Calculated properties

With SCAN, we obtain for Al₅PSb₄ [R3m, no. 160] a harmonic mean of the directional hole effective masses of 0.206 mₑ.

With DFT (r2SCAN), we obtain for YSc₂InN₄ [I4̄m2, no. 119] (remark: doubtful: it includes the strain energy of another functional's geometry) an E_form of -1.54 eV atom⁻¹.

Calculations on Sr2ZrSnO6 [I4/m] (-2.4% biaxial strain in the (100) plane) with WC yield a calculated direct band gap of 4.338 eV.

Calculations on In₂NP [Pmc2₁, no. 26] with PET-MAD-S 1.6 (machine-learned potential) yield a Debye temperature from elastic wave velocities of 323.7 K.

With DFT (r2SCAN), we obtain for Cu₃Se₂ [P4mm, no. 99] a theoretical density of 6.904 g/cm3, an average distance from each atom to its closest neighbor of 2.440 Å, a cell parameter a of 3.826 Å, a lattice parameter c of 5.727 Å and an average distance from the Se site to its first coordination shell of 2.546 Å. Measurements on Cu3Se2 (umangite, P-421m) find a density of 6.604 g/cm³ (X-ray density).

Calculations on Sr₂HfRuO₆ [I4/m, no. 87] with MACE-MPA-0 (machine-learned potential) yield a mean atomic volume of 13.3 Å^3/atom.

With LDA+U, we obtain for rhombohedral BiFeO3 [R3c] (at 5 GPa) a largest on-site spin moment of 4.217 Bohr magnetons. Experimentally, BiFeO3 (R3c) at ambient pressure has an ordered moment of 3.75 μB (for Fe).

Calculations on Ge₂SnSiO₈ [Immm, no. 71] (-0.8% (010) biaxial strain) with PBE0@PBE yield a calculated direct band gap of 4.746 eV.